DFT results

* YNi2Zn (R-3m): HSE calculated E<sub>g</sub> 0.0 eV
* ordered Sc<sub>2</sub>Se<sub>2.5</sub>S<sub>0.5</sub> (Pm, monoclinic): GGA-PBEsol calculated E<sub>g</sub> 0.8 eV
* Pd8Te (I4/mmm): r2SCAN+SOC calculated E<sub>g</sub> 0.0 eV
* LaIrAl<sub>6</sub> (P4/mmm, tetragonal): HSE calculated E<sub>g</sub> 0.0 eV